DFT results

Formula	Symmetry	Theory	Result
rhombohedral Cr5Ba6SiO16	R3	r2SCAN+U	theoretical density 5.59 g/cm³; E_hull (compound itself excluded from the hull) 31 meV/atom
Ni3O4	Cmmm	r2SCAN+U	theoretical density 5.75 g/cm³